First-principles data

Calculations on the N-O pair (interstitial N and interstitial O) in Rh [Fm-3m] (108-site supercell, 2.30 Å apart, sharing 1 host neighbour, N beside 4 Rh, O beside 4 Rh) with RPBE on rescaled r²SCAN geometries (remark: not checked against measurements) yield a pair binding energy (positive when binding is favorable) of -0.949 eV.

With RPBE on r²SCAN+rVV10 geometries, we obtain for Bi single atom on divacancy-defective freestanding h-BN monolayer (remark: the same calculation in r2SCAN+rVV10 missed its lab check) a binding energy at the global-minimum site with respect to the free atom, positive if bound of 4.17 eV, a transition-state energy relative to the isolated atom, for passage through the sheet of -1.46 eV, a ΔE at the most stable site, relative to an adatom on the defect-free sheet of -4.29 eV and an E_TS for penetration vs. adatom on the pristine sheet of -1.58 eV.

With RPBE on r²SCAN+rVV10 geometries, we obtain for one Ga atom on free-standing pristine hexagonal bilayer SiO2 (remark: the same calculation in r2SCAN+rVV10 missed its lab check) a binding energy at the global-minimum site with respect to the free atom, positive if bound of -0.45 eV and a transition-state energy relative to the isolated atom, for passage through the sheet of 1.64 eV.

With HSE06+rVV10 on r²SCAN+rVV10 geometries, we obtain for one Ru atom on free-standing pristine monolayer 1H-MoS2, at 4% biaxial tension (remark: the same calculation in r2SCAN+rVV10 missed its lab check) a binding energy at the global-minimum site with respect to the free atom, positive if bound of 2.85 eV and a transition-state energy relative to the isolated atom, for passage through the sheet of -1.82 eV.

Calculations on the Mo-O pair (Mo on Al's site and interstitial O) in Al [Fm-3m] (108-site supercell, 4.31 Å apart, sharing 1 host neighbour, O beside 4 Al) with RPBE on rescaled r²SCAN geometries (remark: not checked against measurements; takes r2SCAN's k-mesh correction, which is too large for this functional; may not be converged with the k-mesh) yield a pair binding energy (positive when binding is favorable) of 0.089 eV.

Calculations on interstitial N paired with Ta substituting for Cu in cubic Cu [Fm-3m] (cell with 108 lattice sites, defect–defect distance 4.11 Å, 1 bridging host atom, N 6-fold coordinated to Cu) with r²SCAN (remark: not checked against measurements; may not be converged with the k-mesh) yield a pair binding energy (positive when binding is favorable) of 0.033 eV.

Calculations on one Cr atom on free-standing monolayer 1T-PtS2 with one S vacancy in the upper face with rev-vdW-DF2 on r²SCAN+rVV10 geometries (remark: the same calculation in r2SCAN+rVV10 missed its lab check; a lower state that displaces an atom of the sheet isn't counted) yield a binding energy at the global-minimum site with respect to the free atom, positive if bound of 3.21 eV and a ΔE at the most stable site, relative to an adatom on the defect-free sheet of -1.33 eV.

Calculations on one Hf atom on free-standing pristine monolayer 1T-HfS2 with r²SCAN+rVV10 (remark: this method missed its lab check; may not be converged) yield a binding energy at the global-minimum site with respect to the free atom, positive if bound of 4.78 eV, a transition-state energy relative to the isolated atom, for passage through the sheet of -2.06 eV, an energy of the Hf atom at its global minimum site, bulk Hf as reference of 1.91 eV and a relative energy of the pass-through transition state (zero: Hf atom in its bulk) of 4.62 eV.

With r²SCAN+rVV10, we obtain for isolated Y atom on defective free-standing ML 1T-PtSe2 (one V_Se, upper Se sublayer) (remark: this method missed its lab check; a lower state that displaces an atom of the sheet isn't counted) a binding energy at the global-minimum site with respect to the free atom, positive if bound of 6.75 eV, an energy of the Y atom at its global minimum site, bulk Y as reference of -2.42 eV and a ΔE at the most stable site, relative to an adatom on the defect-free sheet of -2.17 eV.

Calculations on isolated Ti atom on defective free-standing ML 1T-TiS2 (one V_S, upper S sublayer) with RPBE on r²SCAN+rVV10 geometries (remark: the same calculation in r2SCAN+rVV10 missed its lab check; a lower state that displaces an atom of the sheet isn't counted) yield a binding energy at the global-minimum site with respect to the free atom, positive if bound of 4.87 eV and a ΔE at the most stable site, relative to an adatom on the defect-free sheet of 0.46 eV.

With RPBE on r²SCAN+rVV10 geometries, we obtain for Au adatom on freestanding perfect graphene, biaxially stretched by 2% (remark: the same calculation in r2SCAN+rVV10 missed its lab check) a binding energy at the global-minimum site with respect to the free atom, positive if bound of -0.19 eV and a transition-state energy relative to the isolated atom, for passage through the sheet of 10.41 eV.

Calculations on a lone Fe atom on free-standing graphene with a V3 trivacancy with r²SCAN+rVV10 (remark: this method missed its lab check) yield a binding energy at the global-minimum site with respect to the free atom, positive if bound of 6.48 eV, an energy of the Fe atom at its global minimum site, bulk Fe as reference of -1.59 eV and a ΔE at the most stable site, relative to an adatom on the defect-free sheet of -5.82 eV.

Calculations on single Sn atom on freestanding graphene with an alternating N/O-substituted divacancy of 4 rim atoms with r²SCAN+rVV10 (remark: this method missed its lab check) yield a binding energy at the global-minimum site with respect to the free atom, positive if bound of 2.69 eV, a transition-state energy relative to the isolated atom, for passage through the sheet of -0.52 eV, an energy of the Sn atom at its global minimum site, bulk Sn as reference of 0.70 eV, a relative energy of the pass-through transition state (zero: Sn atom in its bulk) of 2.87 eV, a ΔE at the most stable site, relative to an adatom on the defect-free sheet of -2.22 eV and an E_TS for penetration vs. adatom on the pristine sheet of -0.06 eV.

Calculations on one Mo atom on free-standing monolayer 1H-MoS2 with a 21.8° tilt boundary of pentagons and heptagons, with Mo-Mo bonds with HSE06+rVV10 on r²SCAN+rVV10 geometries (remark: the same calculation in r2SCAN+rVV10 missed its lab check) yield a binding energy at the global-minimum site with respect to the free atom, positive if bound of 5.14 eV, a transition-state energy relative to the isolated atom, for passage through the sheet of -4.65 eV, a ΔE at the most stable site, relative to an adatom on the defect-free sheet of -3.93 eV and an E_TS for penetration vs. adatom on the pristine sheet of -3.44 eV.

Calculations on one Cd atom on free-standing monolayer h-BN with a six-atom hole (one ring) with rev-vdW-DF2 on r²SCAN+rVV10 geometries (remark: the same calculation in r2SCAN+rVV10 missed its lab check) yield a binding energy at the global-minimum site with respect to the free atom, positive if bound of 1.91 eV and a ΔE at the most stable site, relative to an adatom on the defect-free sheet of -1.78 eV.

With rev-vdW-DF2 on r²SCAN+rVV10 geometries, we obtain for single Ni adatom on a free-standing pristine 1T-TiS2 monolayer (remark: the same calculation in r2SCAN+rVV10 missed its lab check) a binding energy at the global-minimum site with respect to the free atom, positive if bound of 4.78 eV and a transition-state energy relative to the isolated atom, for passage through the sheet of -2.80 eV.